Simulation summary

Within r²SCAN+rVV10//rev-vdW-DF2, the reaction ZrCp2Cl2* + H* → ZrCpCl2* + CpH* on Si-terminated ZrSi2(021) (axes c < a < b) (remark: this method puts whole depositions too far uphill) is found to have a reaction energy (each species adsorbed separately) of -0.97 eV.
The etch step *TiF + *O + HF(g) + HF(g) → *TiF-F + *O-H + HF(g), where F is shared with Ti (HF splitting its H-F bond over TiF and O, with a second HF as the proton's relay) on fluorinated anatase TiO2(101), with 5.2 terminal F and 5.2 bridging F per nm² (at a site with one Ti that starts bonded to O at 1.86, O at 1.93, O at 1.93, O at 1.96, O at 2.00 and F at 1.98 Å, 1.16 nm² cell) was studied in rev-vdW-DF2//r²SCAN+rVV10 (remark: not checked against measurements; an adsorbed atom ends beneath the surface), where its reaction energy (from the separated reactants to the separated products, at the best site found) equals 0.45 eV.
the reaction CH2CH(CH2)O* + O* → CH2CH(CH)O* + OH* on Pt(111) was studied in optB88-vdW//rev-vdW-DF2 (remark: not checked against measurements), where its reaction energy (each species adsorbed separately) equals 0.62 eV.
Within rev-vdW-DF2, the reaction H2O* + F* → HF* + OH* on Al/Cu-terminated η2-CuAl(001) (axes b < c < a) (remark: not checked against measurements) is found to have a reaction energy (each species adsorbed separately) of 0.82 eV.